DFT results

polar o-phase (Pca21) Hf0.5Zr0.5O2 (110) film with 8 layers of metal ions and vacuum on both sides, polar axis c, Hf and Zr in alternate planes, with 1 × (O added as a peroxide) on each face per 37 Å² cell by one-shot HSE06 on r2SCAN+rVV10 orbitals and geometries (remark: this method missed its lab check; the k-mesh can miss a band edge) -> ionisation energy (from the bulk band edge, mean of both faces) 8.15 eV
unsupported (011) nanosheet comprising 8 cationic layers of orthorhombic Pbcn-HfO2, indexed on a 4.9 × 5.7 × 5.2 Å cell, with 2 H2O taken up on each face per 38 Å² cell by one-shot HSE06 on r2SCAN+rVV10 orbitals and geometries (remark: this method missed its lab check; sensitive to the arrangement of H; the k-mesh can miss a band edge) -> ionisation energy (from the bulk band edge, face with the higher vacuum level) 8.32 eV, ionisation energy (from the bulk band edge, face with the lower vacuum level) 8.29 eV